First-principles data

Task: estimate the LAK result for cubic Al1 La2 O6 Sc1 (Fm-3m, cubic).
Answer: calculated VBM–CBM gap 3.72 eV